Simulation summary

rhombohedral Zr2B2S (space group R-3m); PBEsol; enthalpy of formation -1.3 eV/atom
trigonal CaThAl4C4 (space group P-3m1); r²SCAN; cell volume per atom 13 Å³/atom